DFT results

Compound, Space group, Case, Theory, Remark, Result
AlN, P63mc, "Sc on Al's site at the threading edge (a-type) dislocation, Burgers vector 1/3⟨11-20⟩, line along [0001], glide plane (1-100), core structure: 4 ring, one defect per 10.0 Å of line", r2SCAN, "this method missed its lab check in Si; the clean core has a lower form, which was corrected for", binding energy to the dislocation in charge state 0 (positive = attractive) 2.35 eV
the gas-phase protolysis SiBr2Cl2 + HCl → SiBrCl3 + HBr, -, -, ωB97X-D3(BJ), -, length of the first reactant's silicon–bromine bond undergoing reaction 2.18 Å; MBO(Si–Br) for the reacting bond in the first reactant 1.25; atomic charge of Si in the first reactant from Hirshfeld population analysis 0.30 e; reacting H-Cl bond distance in reactant 2 1.28 Å; Mayer bond order of the second reactant's reacting hydrogen–chlorine bond 0.99